Simulation summary

formula & system & functional & remark & ΔE_seg of the lowest-energy segregation site vs. the most stable bulk Mo site (negative = favourable) [eV] \\
\hline
B solute at the bcc Mo Σ3 (110) twist boundary & 1.19 solute atoms per nm² & RPBE & the same calculation in r2SCAN missed its lab check & -1.17 \\